Computed values

intermetallic Ag₂PdSn (P6̄m2, no. 187) by DFT (PBEsol) (remark: without LO-TO splitting) => maximum zone-center phonon frequency (no LO-TO splitting) 192 cm^-1
intermetallic SrAu₅Ga (I4̄m2, no. 119) by PET-OMat-S (machine-learned potential) (remark: without LO-TO splitting) => maximum zone-center phonon frequency (no LO-TO splitting) 160 cm^-1
intermetallic Fe₅PtPd₃Ni (P4mm, no. 99) by EAM (force field) (remark: without LO-TO splitting) => maximum zone-center phonon frequency (no LO-TO splitting) 283 cm^-1
intermetallic FePd₆Au₅ (Cmmm, no. 65) by DFT (PBEsol) (remark: without LO-TO splitting) => maximum zone-center phonon frequency (no LO-TO splitting) 201 cm^-1
intermetallic Sc₃Pt₂Ga₃ (P6̄2m, no. 189) by MACE-MPA-0 (machine-learned potential) (remark: without LO-TO splitting) => maximum zone-center phonon frequency (no LO-TO splitting) 246 cm^-1
Sr4BiTe2Br (I4/mmm) by MACE-MPA-0+D3(BJ) (machine-learned potential) (remark: without LO-TO splitting) => maximum zone-center phonon frequency (no LO-TO splitting) 136 cm^-1
cesium indium bromide CsInBr₃ (R3̄, no. 148) by DFT (r2SCAN) (remark: without LO-TO splitting) => maximum zone-center phonon frequency (no LO-TO splitting) 158 cm^-1
sodium ruthenium lead oxide NaRuPb₂O₆ (P2₁/c, no. 14) by DFT (PBEsol) (remark: doubtful; without LO-TO splitting) => maximum zone-center phonon frequency (no LO-TO splitting) 615 cm^-1
vanadium ruthenium germanide VRu₄Ge₃ (I4/mmm, no. 139) by DFT (PBEsol) (remark: without LO-TO splitting) => maximum zone-center phonon frequency (no LO-TO splitting) 302 cm^-1
FeCo3Ge (Cmcm) by DFT (r2SCAN) (remark: without LO-TO splitting) => maximum zone-center phonon frequency (no LO-TO splitting) 292 cm^-1
Sr2CdO3 (Immm) by DFT (PBEsol) (remark: without LO-TO splitting) => maximum zone-center phonon frequency (no LO-TO splitting) 397 cm^-1
intermetallic Ca₃RhCu (Pmmn, no. 59) by DFT (PBEsol) (remark: without LO-TO splitting) => maximum zone-center phonon frequency (no LO-TO splitting) 218 cm^-1
intermetallic Rh₄CoNi₅ (C2/m, no. 12) by DFT (PBEsol) (remark: without LO-TO splitting) => maximum zone-center phonon frequency (no LO-TO splitting) 273 cm^-1
Li2CaBr4 (C2/m) by PET-MAD-S 1.6+D3(BJ) (machine-learned potential) (remark: without LO-TO splitting) => maximum zone-center phonon frequency (no LO-TO splitting) 359 cm^-1
magnesium titanium carbide MgTi₂C (R3m, no. 160) by PET-OMAD-S (machine-learned potential) (remark: without LO-TO splitting) => maximum zone-center phonon frequency (no LO-TO splitting) 675 cm^-1
palladium gallium fluoride PdGaF₆ (P1̄, no. 2) by PET-MAD-S 1.6 (machine-learned potential) (remark: without LO-TO splitting) => maximum zone-center phonon frequency (no LO-TO splitting) 602 cm^-1
intermetallic Ru₃GaAl₂ (Cmmm, no. 65) by SevenNet-0 (machine-learned potential) (remark: without LO-TO splitting) => maximum zone-center phonon frequency (no LO-TO splitting) 300 cm^-1
Ti3Co2Cu3 (P-62m) by DFT (PBEsol) (remark: without LO-TO splitting) => maximum zone-center phonon frequency (no LO-TO splitting) 291 cm^-1
gallium aluminum antimonide Ga₄AlSb₅ (I4̄m2, no. 119) by PET-OMAD-S (machine-learned potential) (remark: without LO-TO splitting) => maximum zone-center phonon frequency (no LO-TO splitting) 327 cm^-1
Li2BaSrBi2 (P-3m1) by DFT (PBEsol) (remark: without LO-TO splitting) => maximum zone-center phonon frequency (no LO-TO splitting) 336 cm^-1
intermetallic MnFe₂Ni₂ (R3̄m, no. 166) by DFT (PBEsol) (remark: without LO-TO splitting) => maximum zone-center phonon frequency (no LO-TO splitting) 298 cm^-1
intermetallic TiRhCoZn (F4̄3m, no. 216) by PET-OMat-S (machine-learned potential) (remark: without LO-TO splitting) => maximum zone-center phonon frequency (no LO-TO splitting) 233 cm^-1
V4Mo3 (R-3m) by PET-OMAD-S (machine-learned potential) (remark: without LO-TO splitting) => maximum zone-center phonon frequency (no LO-TO splitting) 282 cm^-1
MgHg3SeTe3 (R3m) by PET-OMAD-S (machine-learned potential) (remark: without LO-TO splitting) => maximum zone-center phonon frequency (no LO-TO splitting) 254 cm^-1